Simulation summary

harmonic transition-state theory on r²SCAN+rVV10//rev-vdW-DF2 run on reaction Ir(EtCp)(cod)* + O* → Ir(EtCp)* + cyclo[CH(O)CH2CH2CHCHCH2CH2CH]* on Ir(111) precovered with 5.0 O per nm², 1.61 nm² cell, cod: 1,5-cyclooctadiene (remark: the same calculation in rev-vdW-DF2 missed its lab check on clean surfaces' barriers; DFT didn't follow the whole path; may be too fast, as any rise to the separated fragments isn't counted) finished: log10 k_fwd (s⁻¹ per site, unit coverages) at 200 °C = -10.4, log10 k_fwd (s⁻¹ per site, unit coverages) at 300 °C = -6.1, log10 k_fwd (s⁻¹ per site, unit coverages) at 400 °C = -3.1
harmonic transition-state theory on RPBE//rev-vdW-DF2 run on the reaction Mo(CH2CHCH2)Cp(CO)2* → Mo(CH2CHCH2)Cp(CO)* + CO* on Mo(110) precovered with 11.4 H per nm², 1.75 nm² cell (remark: an adsorbed state may be short-lived; the barrier may be far too high, as the top wasn't joined to the reactant; no saddle, as the path falls straight to the products; may be too fast, as any rise to the separated fragments isn't counted) finished: log₁₀ of the forward rate constant k_f (s⁻¹) at 200 °C = 7.6, log₁₀ of the forward rate constant k_f (s⁻¹) at 300 °C = 8.7, log₁₀ of the forward rate constant k_f (s⁻¹) at 400 °C = 9.5
harmonic transition-state theory on r²SCAN+rVV10//rev-vdW-DF2 run on dissociation of SiH3N(C(CH3)(NCH3))(CH3)* into SiH2N(C(CH3)(NCH3))(CH3)* and H* on Co/Si-terminated CoSi2(110) (remark: the same calculation in rev-vdW-DF2 missed its lab check on barriers; it probably has a faster way to split) finished: log₁₀ of the forward rate constant k_f (s⁻¹) at 200 °C = 12.2, log₁₀ of the forward rate constant k_f (s⁻¹) at 300 °C = 12.3, log₁₀ of the forward rate constant k_f (s⁻¹) at 400 °C = 12.4, log10 k_b (s⁻¹ per site, unit coverages) at 300 °C = -2.2, log10 of the reactive sticking probability at 300 °C = 0.0
harmonic transition-state theory on r²SCAN+rVV10//rev-vdW-DF2 run on reaction Cu(iPr-amd)* → Cu(CH3CH(CH2)NC(CH3)NCH(CH3)CH3)* + H* on Al-terminated θ-CuAl2(001) precovered with 2.7 CH3CH(CH2)CH3 per nm², 1.83 nm² cell, iPr-amd: N,N'-diisopropylacetamidinate (remark: the same calculation in rev-vdW-DF2 missed its lab check on clean surfaces' barriers; the surface itself rearranges; the layer rearranges into a lower form than its reference; counts from the reactant's rearranged layer; the search may have missed a lower arrangement of the layer; may be too fast, as any rise to the separated fragments isn't counted) finished: log₁₀ of the forward rate constant k_f (s⁻¹) at 200 °C = -4.9, log₁₀ of the forward rate constant k_f (s⁻¹) at 300 °C = -1.9, log₁₀ of the forward rate constant k_f (s⁻¹) at 400 °C = 0.3
harmonic transition-state theory on rev-vdW-DF2 run on CH3CH(CH3)OH* → CH3CH(CH2)OH* + H* on Rh(111) precovered with 6.0 Cl/nm², 1.01 nm² surface supercell (remark: this method missed its lab check on clean surfaces' barriers; may be too fast, as any rise to the separated fragments isn't counted) finished: log₁₀ of the forward rate constant k_f (s⁻¹) at 200 °C = 4.3, log₁₀ of the forward rate constant k_f (s⁻¹) at 300 °C = 5.5, log₁₀ of the forward rate constant k_f (s⁻¹) at 400 °C = 6.4
harmonic transition-state theory on rev-vdW-DF2 run on reaction Al(CH3)2(Cp)* → Al(CH3)(Cp)* + CH3* on Al-terminated NiAl(100) (remark: this method missed its lab check on barriers; an adsorbate's ring lies on the surface, and has nearly left its metal) finished: log₁₀ of the forward rate constant k_f (s⁻¹) at 200 °C = 8.3, log₁₀ of the forward rate constant k_f (s⁻¹) at 300 °C = 9.1, log₁₀ of the forward rate constant k_f (s⁻¹) at 400 °C = 9.8, log10 k_b (s⁻¹ per site, unit coverages) at 300 °C = 5.4
harmonic transition-state theory on rev-vdW-DF2 run on decomposition of surface-bound SiF2I to surface-bound SiF2 and I on Si-terminated ZrSi2(021) (c < a < b) (remark: this method missed its lab check on barriers) finished: log₁₀ of the forward rate constant k_f (s⁻¹) at 200 °C = 10.6, log₁₀ of the forward rate constant k_f (s⁻¹) at 300 °C = 11.0, log₁₀ of the forward rate constant k_f (s⁻¹) at 400 °C = 11.3, log10 k_b (s⁻¹ per site, unit coverages) at 300 °C = 3.3
harmonic transition-state theory on RPBE//rev-vdW-DF2 run on the reaction O3* → O2* + O* on Ru(0001) precovered with 2.9 PF3 per nm², 1.02 nm² cell (remark: an adsorbed state may be short-lived; only a state on top of the layer, and a chemisorbed one may have been missed; it may split as it lands; no saddle was found on the path) finished: log₁₀ of the forward rate constant k_f (s⁻¹) at 200 °C = 13.0, log₁₀ of the forward rate constant k_f (s⁻¹) at 300 °C = 13.1, log₁₀ of the forward rate constant k_f (s⁻¹) at 400 °C = 13.1
harmonic transition-state theory on r²SCAN+rVV10//rev-vdW-DF2 run on step in which adsorbed Hf(NH2)Br and adsorbed H react to give adsorbed Hf(NH2) and adsorbed HBr on Hf/N-terminated HfN(100) (remark: the same calculation in rev-vdW-DF2 missed its lab check on barriers; freeing the products takes more than this barrier; the path's real top is probably higher; probably too high; only an estimate, as no saddle converged; a reactant or product has no intact minimum) finished: log10 k_fwd (s⁻¹ per site, unit coverages) at 200 °C = -25.6, log10 k_fwd (s⁻¹ per site, unit coverages) at 300 °C = -18.6, log10 k_fwd (s⁻¹ per site, unit coverages) at 400 °C = -13.6
harmonic transition-state theory on RPBE//rev-vdW-DF2 run on hydrogen transfer from adsorbed SiH3F to the Si-terminated HfSi(210) surface (b < c < a setting) to form adsorbed SiH2F finished: log₁₀ of the forward rate constant k_f (s⁻¹) at 200 °C = 10.5, log₁₀ of the forward rate constant k_f (s⁻¹) at 300 °C = 11.0, log₁₀ of the forward rate constant k_f (s⁻¹) at 400 °C = 11.4, log10 k_b (s⁻¹ per site, unit coverages) at 300 °C = 12.7, log10 of the reactive sticking probability at 300 °C = -0.1
harmonic transition-state theory on r²SCAN+rVV10//rev-vdW-DF2 run on O transfer from adsorbed CH3CH(CH3)O to the Si/Ti-terminated C54-TiSi2(131) surface (unit cell with a < b < c) to give CH3CHCH3* and O* (remark: the same calculation in rev-vdW-DF2 missed its lab check on barriers) finished: log₁₀ of the forward rate constant k_f (s⁻¹) at 200 °C = 4.1, log₁₀ of the forward rate constant k_f (s⁻¹) at 300 °C = 5.6, log₁₀ of the forward rate constant k_f (s⁻¹) at 400 °C = 6.7, log10 k_b (s⁻¹ per site, unit coverages) at 300 °C = -3.2
harmonic transition-state theory on optB88-vdW//rev-vdW-DF2 run on scission of surface-bound RuO3(OH) into surface-bound RuO3 and OH on the Al/Ru termination of RuAl(110) (remark: the same calculation in rev-vdW-DF2 missed its lab check on barriers; further bonds break past the saddle) finished: log₁₀ of the forward rate constant k_f (s⁻¹) at 200 °C = 11.9, log₁₀ of the forward rate constant k_f (s⁻¹) at 300 °C = 12.1, log₁₀ of the forward rate constant k_f (s⁻¹) at 400 °C = 12.2, log10 k_b (s⁻¹ per site, unit coverages) at 300 °C = 10.6
harmonic transition-state theory on RPBE//rev-vdW-DF2 run on SiH2I2* dissociation to SiH2I* + I* on the (112) face of Si-terminated tetragonal MoSi2 carrying 4.0 PF3 per nm², 1.24 nm² surface supercell (remark: the surface itself rearranges; the layer rearranges into a lower form than its reference; an adsorbed state may be short-lived; the layer has a lower arrangement that the search missed; counts from the reactant's rearranged layer; the top may be too high, as its layer is in a higher form than the reactant's; the search may have missed a lower arrangement of the layer; only an estimate, as no saddle converged; the reactant is unbound in this method, so this means little) finished: log₁₀ of the forward rate constant k_f (s⁻¹) at 200 °C = 1.9, log₁₀ of the forward rate constant k_f (s⁻¹) at 300 °C = 3.6, log₁₀ of the forward rate constant k_f (s⁻¹) at 400 °C = 4.7
harmonic transition-state theory on rev-vdW-DF2 run on surface reaction SiClI(ads) → SiI(ads) + Cl(ads) on ScSi(010) with mixed Sc/Si termination (c < a < b) (remark: this method missed its lab check on barriers; the saddle is mainly another motion than the bond's breaking) finished: log₁₀ of the forward rate constant k_f (s⁻¹) at 200 °C = 12.0, log₁₀ of the forward rate constant k_f (s⁻¹) at 300 °C = 12.0, log₁₀ of the forward rate constant k_f (s⁻¹) at 400 °C = 12.1, log10 k_b (s⁻¹ per site, unit coverages) at 300 °C = -2.1
harmonic transition-state theory on optB88-vdW//rev-vdW-DF2 run on dissociation of adsorbed CH2C into CHC* and H* on Al-terminated ZrAl3(110) (D0₂₃ structure) (remark: the same calculation in rev-vdW-DF2 missed its lab check on barriers) finished: log₁₀ of the forward rate constant k_f (s⁻¹) at 200 °C = 1.8, log₁₀ of the forward rate constant k_f (s⁻¹) at 300 °C = 3.8, log₁₀ of the forward rate constant k_f (s⁻¹) at 400 °C = 5.3, log10 k_b (s⁻¹ per site, unit coverages) at 300 °C = 7.6
harmonic transition-state theory on RPBE//rev-vdW-DF2 run on reaction AlH2(Cp)* → AlH2* + (Cp)* on Al/Cu-terminated η2-CuAl(001) (axes b < c < a) (remark: the saddle has no imaginary mode on a rigid slab) finished: log₁₀ of the forward rate constant k_f (s⁻¹) at 200 °C = 5.6, log₁₀ of the forward rate constant k_f (s⁻¹) at 300 °C = 6.8, log₁₀ of the forward rate constant k_f (s⁻¹) at 400 °C = 7.6, log10 k_b (s⁻¹ per site, unit coverages) at 300 °C = 7.7, log10 of the reactive sticking probability at 300 °C = -0.3
harmonic transition-state theory on rev-vdW-DF2 run on Al(CH3)2Cl* → Al(CH3)2* + Cl* on Al/Sc-terminated Al3Sc(111) with 8.6 preadsorbed CH3 per nm², 1.16 nm² surface supercell (remark: this method missed its lab check on clean surfaces' barriers; may be too fast, as any rise to the separated fragments isn't counted) finished: log₁₀ of the forward rate constant k_f (s⁻¹) at 200 °C = -2.6, log₁₀ of the forward rate constant k_f (s⁻¹) at 300 °C = -0.1, log₁₀ of the forward rate constant k_f (s⁻¹) at 400 °C = 1.7, log₁₀ of the reaction probability per gas-surface collision at 300 °C, without blocking by the layer = -12.2
harmonic transition-state theory on RPBE//rev-vdW-DF2 run on reaction Mo(N(CH3)2)4* → Mo(CH3NCH2)(N(CH3)2)3* + H* on Si-terminated Mo5Si3(110) finished: log₁₀ of the forward rate constant k_f (s⁻¹) at 200 °C = 2.2, log₁₀ of the forward rate constant k_f (s⁻¹) at 300 °C = 4.1, log₁₀ of the forward rate constant k_f (s⁻¹) at 400 °C = 5.5, log10 k_b (s⁻¹ per site, unit coverages) at 300 °C = 7.9, log10 of the reactive sticking probability at 300 °C = -18.6
harmonic transition-state theory on rev-vdW-DF2 run on reaction TiBr* → Ti* + Br* on Al-terminated Al3Ti(110) precovered with 5.7 Al(CH3) per nm², 1.4 nm² surface supercell (remark: this method missed its lab check on clean surfaces' barriers; the layer rearranges into a lower form than its reference; the layer has a lower arrangement that the search missed; the barrier may be too high, as the path starts above the reactants' lowest state; the saddle has no imaginary mode on a rigid slab; counts from the reactant's rearranged layer; the top may be too high, as its layer is in a higher form than the reactant's; the search may have missed a lower arrangement of the layer) finished: log₁₀ of the forward rate constant k_f (s⁻¹) at 200 °C = -2.7, log₁₀ of the forward rate constant k_f (s⁻¹) at 300 °C = -0.1, log₁₀ of the forward rate constant k_f (s⁻¹) at 400 °C = 1.8
harmonic transition-state theory on rev-vdW-DF2 run on splitting of chemisorbed CH2OH into adsorbed HCHO and a hydrogen adatom on Al-terminated Ni2Al3(10-11) (remark: this method missed its lab check on barriers) finished: log₁₀ of the forward rate constant k_f (s⁻¹) at 200 °C = 8.6, log₁₀ of the forward rate constant k_f (s⁻¹) at 300 °C = 9.3, log₁₀ of the forward rate constant k_f (s⁻¹) at 400 °C = 9.8, log10 k_b (s⁻¹ per site, unit coverages) at 300 °C = 0.8
harmonic transition-state theory on RPBE//rev-vdW-DF2 run on Rh(CH2CHCH2)(CO)2* → Rh(CH2CHCH)(CO)2* + H* on Al/Rh-terminated RhAl(110) with 2.0 preadsorbed CH2CHCH2 per nm², 1.01 nm² surface supercell (remark: may be too fast, as any rise to the separated fragments isn't counted) finished: log₁₀ of the forward rate constant k_f (s⁻¹) at 200 °C = 3.8, log₁₀ of the forward rate constant k_f (s⁻¹) at 300 °C = 5.5, log₁₀ of the forward rate constant k_f (s⁻¹) at 400 °C = 6.7, log₁₀ of the reaction probability per gas-surface collision at 300 °C, without blocking by the layer = -8.5
harmonic transition-state theory on rev-vdW-DF2 run on Si3H8(a) → SiH3SiH2(a) + SiH3(a) on Si-terminated Mo3Si(110) with 3.7 adsorbed N(CH3)2 per nm², 1.35 nm² surface supercell (remark: this method missed its lab check on clean surfaces' barriers; the layer rearranges into a higher form than its reference, and a lower one may exist; an adsorbate has partly split; the search may have missed a lower arrangement of the layer) finished: log₁₀ of the forward rate constant k_f (s⁻¹) at 200 °C = 9.2, log₁₀ of the forward rate constant k_f (s⁻¹) at 300 °C = 9.8, log₁₀ of the forward rate constant k_f (s⁻¹) at 400 °C = 10.2, log10 k_b (s⁻¹ per site, unit coverages) at 300 °C = 3.9
harmonic transition-state theory on rev-vdW-DF2 run on elementary step TaI5* → TaI4* + I* on the Al-terminated (110) surface of Al3Ta at a preadsorbed Al coverage of 17.2 nm⁻², 1.4 nm² surface supercell (remark: this method missed its lab check on clean surfaces' barriers; the surface itself rearranges; may be too fast, as any rise to the separated fragments isn't counted) finished: log₁₀ of the forward rate constant k_f (s⁻¹) at 200 °C = 10.4, log₁₀ of the forward rate constant k_f (s⁻¹) at 300 °C = 10.8, log₁₀ of the forward rate constant k_f (s⁻¹) at 400 °C = 11.0
harmonic transition-state theory on RPBE//rev-vdW-DF2 run on loss of one H atom from adsorbed SiH(CH3)3 to the Ni(111) surface, leaving Si(CH3)3* and H* (remark: the path may rise further; it probably has a faster way to split; only an estimate, as no saddle converged; the reactant is unbound in this method, so this means little) finished: log₁₀ of the forward rate constant k_f (s⁻¹) at 200 °C = 7.2, log₁₀ of the forward rate constant k_f (s⁻¹) at 300 °C = 8.0, log₁₀ of the forward rate constant k_f (s⁻¹) at 400 °C = 8.6